{"formula": "Pd8AuGa2", "sg": "Immm", "xc": "DFT (r2SCAN)", "V/N [Å³/atom]": 15.3}
{"formula": "Pd6GeSb2", "sg": "P-62m", "xc": "DFT (r2SCAN)", "V/N [Å³/atom]": 16.7}
{"formula": "Ba4GaO", "sg": "Pmn2_1", "xc": "DFT (r2SCAN)", "V/N [Å³/atom]": 40.5}
{"formula": "Ra2MnSi2O7", "sg": "P-42_1m", "xc": "r2SCAN+U", "V/N [Å³/atom]": 16.4}